## MgAl3 (Cmmm), neutral Al-on-Mg antisite, 32-atom cell, Mg-rich
PET-OMat-S (machine-learned potential) results
E_form: -0.1 eV

## InGa2AlSb4 (Pmm2), neutral In-on-Ga antisite (site 2 of 2), 32-atom cell, from the pure elements
MACE-MPA-0 (machine-learned potential) results
E_form: 0.1 eV

## YScAlN3 (P1), neutral nitrogen vacancy (next to 3 Al, 2 Sc and 1 Y), 24-atom cell, from the pure elements
revTPSS results
remark: doubtful: it includes the strain energy of another functional's geometry
E_form: 3.2 eV

## Ga2Al3Sb4As (Cm), neutral Al interstitial, 30-atom cell, from the pure elements
PBE results
E_form: 1.5 eV